We ran N12-SX on In2Ir (Fm-3m, cubic) and found that its electronic density of states near the Fermi level (within about 0.2 eV) is 0.410 states/eV per atom and its mean Fermi velocity ⟨vF⟩ is 10.15 10⁵ m/s.
We ran WC on Cu2Mo (Fd-3m, cubic) and found that its electronic density of states near the Fermi level (within about 0.2 eV) is 0.864 states/eV per atom.